Formula	Symmetry	System	Theory	Remark	E_surf [J/m^2]
(001) CdAs surface	Pbca, orthorhombic	8.0 Å thick film	LDA	-	0.54
(11-20) InBP2 surface	P3m1, trigonal	3.7 Å thick film	PBE+D3(BJ)	doubtful: it includes the strain energy of another functional's geometry	0.31
(001) NbGe2 surface	I4/mmm, tetragonal	4.2 Å thick film	r2SCAN	doubtful: it includes the strain energy of another functional's geometry	1.25
Ni2Ge	Pnma	(001) surface, 3.6 Å film	PET-OMat-S (machine-learned potential)	-	1.52
(11-20) Al2AsSb surface	R3m, rhombohedral	10.5 Å thick film	r2SCAN	doubtful: it includes the strain energy of another functional's geometry	0.67
(11-20) NiAs-type ZrTe surface	-	3.7 Å thick film	SevenNet-l3i5 (machine-learned potential)	-	0.75
(100) HfO2 surface	Pca21, orthorhombic	13.2 Å thick film	LDA	doubtful: it includes the strain energy of another functional's geometry	2.08
(100) TiSiGe surface	C2/m, monoclinic	13.7 Å thick film	LDA	doubtful: it includes the strain energy of another functional's geometry	1.71
(010) TiTaWMo surface	Cmm2, orthorhombic	9.1 Å thick film	SevenNet-l3i5 (machine-learned potential)	-	2.11
(001) GeSiO4 surface	C2, monoclinic	12.7 Å thick film	PBEsol	-	1.36
(10-10) In3Al3SbP2As3 surface	P31m, trigonal	18.6 Å thick film	PBEsol	-	0.59
(10-10) MoN surface	P63/mmc, hexagonal	7.4 Å thick film	r2SCAN	doubtful: it includes the strain energy of another functional's geometry	2.29
(110) SiTe2 surface	I-42d, tetragonal	20.0 Å thick film	r2SCAN	doubtful: it includes the strain energy of another functional's geometry	0.43
(110) B2 CoTi surface	-	10.5 Å thick film	EAM (force field)	-	1.70
Al3InP2Sb2	Cm	(010) surface, 6.3 Å film	PBEsol	doubtful: it includes the strain energy of another functional's geometry	0.74
RuNbO4	Cmmm	(100) surface, 13.0 Å film	optB88-vdW	doubtful: it includes the strain energy of another functional's geometry	1.33